Simulation summary

formula  case  theory  remark  result
amorphous In-Ga-Zn oxide (In:Ga:Zn = 1:1:2)  Zn atom (bonded to 4 O; 2.81 Å from the defect) at interstitial H (charge -1; as a hydroxyl; nearest metals Zn at 2.4 Å, Zn at 2.4 Å, Zn at 2.5 Å, Zn at 2.8 Å and In at 2.9 Å)  HSE06 on r2SCAN geometries  such values missed their lab check; a learned potential made the glass; it may ionize in a larger cell; metals trap two of the electrons, and in HSE06 such forms are almost never as stable as charge +1; includes a lasting rearrangement of the glass; the sign means little, as η is near 1  C_Q(⁶⁷Zn) -11.9 MHz
non-crystalline Ga-Zn oxide of metal composition Ga:Zn = 1:2  Zn atom (with a share of the trapped electrons; neighbours O at 1.98, 2.10 and 2.16 Å; nearest metal Zn at 2.37 Å; 3.68 Å from the defect) at interstitial H (charge -1; as a hydroxyl; nearest metals Ga at 2.3 Å, Zn at 2.4 Å, Ga at 2.6 Å, Ga at 2.7 Å and Zn at 2.8 Å)  r2SCAN  such values missed their lab check; a learned potential made the glass; it may ionize in a larger cell; metals trap two of the electrons, and in HSE06 such forms are almost never as stable as charge +1  C_Q(⁶⁷Zn) -20.9 MHz; EFG asymmetry parameter η 0.63
a-InGaZnO (In:Ga:Zn = 5:1:6)  Zn atom (bonded to 5 O; 2.74 Å from the defect) at an O vacancy holding two H (charge +2; as one H on metal and a hydroxyl; the missing O was bonded to 1 In and 2 Zn; nearest metals Zn at 1.9 Å, Zn at 2.0 Å, In at 2.2 Å, Zn at 2.7 Å and Zn at 3.1 Å)  LAK on r2SCAN geometries  such values missed their lab check; a learned potential made the glass; the sign means little, as η is near 1  C_Q(⁶⁷Zn) 24.8 MHz
a-InGaZnO (In:Ga:Zn = 4:1:1)  Zn atom (bonded to 4 O; 2.89 Å from the defect) at an O vacancy holding one H (charge -1; as H on metal; the missing O was bonded to 2 In, 1 Ga and 1 Zn; nearest metals In at 1.7 Å, Ga at 1.8 Å, Zn at 2.3 Å, In at 2.5 Å and Zn at 3.8 Å)  r2SCAN  such values missed their lab check; a learned potential made the glass; metals trap two of the electrons, and in HSE06 such forms are almost never as stable as charge +1  C_Q(⁶⁷Zn) -23.1 MHz; EFG asymmetry parameter η 0.69
a-InGaZnO (In:Ga:Zn = 2:3:1)  Zn atom (bonded to 4 O; to 5 O without the defect; 2.67 Å from the defect) at an O vacancy (charge +2; the missing O was bonded to 2 In, 1 Ga and 1 Zn; nearest metals In at 2.3 Å, In at 2.6 Å, Zn at 2.7 Å, Ga at 2.7 Å and In at 3.4 Å)  r2SCAN  such values missed their lab check; a learned potential made the glass  C_Q(⁶⁷Zn) -26.2 MHz; EFG asymmetry parameter η 0.15
non-crystalline In-Zn oxide of metal composition In:Zn = 1:5  Zn atom (bonded to 4 O; 3.99 Å from the defect) at an O vacancy (charge 0; the missing O was bonded to 4 Zn; nearest metals Zn at 1.6 Å, Zn at 1.7 Å, Zn at 1.8 Å, Zn at 2.0 Å and Zn at 3.4 Å)  HSE06 on r2SCAN geometries  such values missed their lab check; a learned potential made the glass  C_Q(⁶⁷Zn) -23.4 MHz
a-InGaZnO4 cooled at a rate of 270 × 10¹² K/s  Zn atom (bonded to 4 O; 3.98 Å from the defect) at interstitial H (charge +1; as a hydroxyl; nearest metals Zn at 2.6 Å, In at 2.6 Å, In at 2.7 Å, Zn at 2.9 Å and Ga at 3.2 Å)  LAK on r2SCAN geometries  such values missed their lab check; a learned potential made the glass; includes a lasting rearrangement of the glass  C_Q(⁶⁷Zn) 25.4 MHz
non-crystalline Ga-Zn oxide of metal composition Ga:Zn = 1:5  Zn atom (bonded to 4 O at 1.92 to 2.01 Å), defect-free, quenched sample 5  r2SCAN  such values missed their lab check; a learned potential made the glass  C_Q(⁶⁷Zn) 11.5 MHz; EFG asymmetry parameter η 0.29
a-InGaZnO (In:Ga:Zn = 1:3:6)  Zn atom (bonded to 4 O; 2.60 Å from the defect) at interstitial H (charge -1; as H on metal; nearest metals Zn at 1.6 Å, Zn at 1.8 Å, Zn at 2.6 Å, Ga at 2.9 Å and Ga at 3.4 Å)  HSE06 on r2SCAN geometries  such values missed their lab check; a learned potential made the glass; usually not the lowest form at this charge; includes a lasting rearrangement of the glass; the sign means little, as η is near 1  C_Q(⁶⁷Zn) -36.8 MHz
non-crystalline In-Zn oxide of metal composition In:Zn = 1:3  Zn atom (bonded to 4 O at 1.88 to 2.13 Å), defect-free, quenched sample 5  HSE06 on r2SCAN geometries  such values missed their lab check; a learned potential made the glass  C_Q(⁶⁷Zn) 26.3 MHz
amorphous In-Zn oxide (In:Zn = 1:2)  Zn atom (bonded to 4 O at 1.99 to 2.04 Å), defect-free, quenched sample 3  HSE06 on r2SCAN geometries  such values missed their lab check; a learned potential made the glass  C_Q(⁶⁷Zn) -19.1 MHz
a-InGaZnO (In:Ga:Zn = 2:1:3)  Zn atom (bonded to 4 O and 1 H; to 5 O without the defect; 2.17 Å from the defect) at interstitial H (charge -1; as H on metal; nearest metals Zn at 1.9 Å, In at 1.9 Å, Zn at 2.1 Å, Zn at 2.2 Å and In at 3.4 Å)  r2SCAN  such values missed their lab check; a learned potential made the glass; usually not the lowest form at this charge; includes a lasting rearrangement of the glass  C_Q(⁶⁷Zn) -18.0 MHz; EFG asymmetry parameter η 0.63
a-InGaZnO (In:Ga:Zn = 5:1:3)  Zn atom (neighbours O at 1.97, 2.04, 2.07 and 2.16 Å; H at 1.73 Å; nearest metal In at 2.99 Å; 1.52 Å from the defect) at an O vacancy holding one H (charge -1; as H on metal; the missing O was bonded to 1 In, 1 Ga and 1 Zn; nearest metals Zn at 1.5 Å, In at 2.1 Å, Ga at 2.5 Å, Zn at 3.3 Å and Zn at 3.4 Å)  LAK on r2SCAN geometries  such values missed their lab check; a learned potential made the glass; it may ionize in a larger cell; metals trap two of the electrons, and in HSE06 such forms are almost never as stable as charge +1  C_Q(⁶⁷Zn) 16.2 MHz; EFG asymmetry parameter η 0.34
non-crystalline Ga-Zn oxide of metal composition Ga:Zn = 2:1  Zn atom (bonded to 3 O and 1 H; to 5 O without the defect; 1.93 Å from the defect) at an O vacancy holding two H (charge 0; as two H on metals; the missing O was bonded to 2 Ga and 2 Zn; nearest metals Ga at 2.2 Å, Ga at 2.4 Å, Zn at 2.5 Å, Zn at 2.6 Å and Ga at 3.6 Å)  LAK on r2SCAN geometries  such values missed their lab check; a learned potential made the glass  C_Q(⁶⁷Zn) 30.5 MHz
non-crystalline Ga-Zn oxide of metal composition Ga:Zn = 1:1  Zn atom (bonded to 4 O; to 5 O without the defect; 2.35 Å from the defect) at an O vacancy (charge 0; the missing O was bonded to 2 Ga and 2 Zn; nearest metals Ga at 1.2 Å, Ga at 1.6 Å, Zn at 2.4 Å, Zn at 2.4 Å and Zn at 3.4 Å)  HSE06 on r2SCAN geometries  such values missed their lab check; a learned potential made the glass  C_Q(⁶⁷Zn) 16.1 MHz
amorphous In-Zn oxide (In:Zn = 2:1)  Zn atom (bonded to 4 O; 2.69 Å from the defect) at interstitial H (charge -1; as a hydroxyl; nearest metals Zn at 2.5 Å, In at 2.6 Å, In at 2.6 Å, Zn at 2.7 Å and In at 2.9 Å)  r2SCAN  such values missed their lab check; a learned potential made the glass; it may ionize in a larger cell; metals trap two of the electrons, and in HSE06 such forms are almost never as stable as charge +1; includes a lasting rearrangement of the glass  C_Q(⁶⁷Zn) 22.8 MHz; EFG asymmetry parameter η 0.14